Computed values

SnS (tin(II) sulfide), sheet, +0.8% uniaxial strain along the shortest lattice vector / PBEsol / E_vac − E_CBM 3.2 eV
BiScSb2Te6, sheet / r2SCAN (remark: doubtful) / E_vac − E_CBM 4.6 eV
ZrSnF6, sheet, -1% equibiaxial in-plane strain / PBE / E_vac − E_CBM 2.0 eV
WSSe, sheet / SCAN (remark: doubtful) / E_vac − E_CBM 3.7 eV
In5GaSe6, sheet, +1.2% biaxial strain in its plane / PBE / E_vac − E_CBM 4.6 eV
PtSnS2Se2, sheet, +0.8% equibiaxial in-plane strain / HSE06 (remark: doubtful: the k-points may have missed a band edge, or a crossing of bands) / E_vac − E_CBM 4.5 eV
W2MoS3Se3, sheet, +2.4% uniaxial strain in its plane, at right angles to a shortest lattice vector / PBEsol (remark: doubtful) / E_vac − E_CBM 3.8 eV
ScBiSeTe2, sheet / PBEsol / E_vac − E_CBM 4.7 eV
GeC (germanium carbide), sheet, +1.6% uniaxial strain along the shortest lattice vector / HSEsol / E_vac − E_CBM 2.6 eV
GeO, sheet / WC / E_vac − E_CBM 3.4 eV
MoTe2 (molybdenum(IV) telluride), sheet, -0.5% equibiaxial in-plane strain / r2SCAN / E_vac − E_CBM 3.9 eV
ordered Sn0.5Si0.25Ge0.25Se2, sheet, +1.2% equibiaxial in-plane strain / LDA / E_vac − E_CBM 5.8 eV
Mo3S4Se2, sheet, -1% equibiaxial in-plane strain / LDA (remark: doubtful) / E_vac − E_CBM 4.4 eV
AlOCl, sheet / r2SCAN / E_vac − E_CBM 1.4 eV
GeSiO3, sheet / PBE / E_vac − E_CBM 1.5 eV
BiPSeTe2, sheet / PBE (remark: doubtful) / E_vac − E_CBM 4.5 eV
ordered W0.5Mo0.5Se2, sheet, -0.5% equibiaxial in-plane strain / HSE06 / E_vac − E_CBM 3.5 eV
Bi2Se2Te, sheet, +1.5% biaxial strain in its plane / r2SCAN / E_vac − E_CBM 5.0 eV
ordered Hf0.5Ti0.5SSe, sheet, +1.6% uniaxial strain along the shortest lattice vector / r2SCAN / E_vac − E_CBM 5.4 eV
SnSe2 (tin(IV) selenide), sheet, lattice fixed to that of SnS2 / PBE / E_vac − E_CBM 5.0 eV
PbO, sheet / HSE06 / E_vac − E_CBM 1.7 eV
MoWTe4, sheet / PBE / E_vac − E_CBM 3.5 eV
ZrS2, sheet / r2SCAN+SOC / E_vac − E_CBM 5.2 eV
HfPtS2Te2, sheet, +3% uniaxial strain in its plane, at right angles to a shortest lattice vector, other dimensions held / r2SCAN (remark: doubtful) / E_vac − E_CBM 4.5 eV
SnSb2Te4, sheet / PBEsol / E_vac − E_CBM 4.4 eV
ScSbSeTe2, sheet / HSE06 (remark: doubtful) / E_vac − E_CBM 4.9 eV
BiSbTe3, sheet / HSE06@PBE (remark: doubtful) / E_vac − E_CBM 4.0 eV
GaSBr, sheet, +1% equibiaxial in-plane strain / PBE0@PBE / E_vac − E_CBM 4.2 eV
ordered InSe0.5S0.5, sheet / LDA (remark: doubtful) / E_vac − E_CBM 4.7 eV
WS2, sheet / SCAN / E_vac − E_CBM 4.0 eV
SnO2 (stannic oxide), sheet / PBEsol / E_vac − E_CBM 5.6 eV
WTe2 (tungsten telluride), sheet, +0.75% equibiaxial in-plane strain / HSE06@PBE (remark: doubtful: the step to a band edge, which was taken from another method's bands, may not hold here) / E_vac − E_CBM 3.3 eV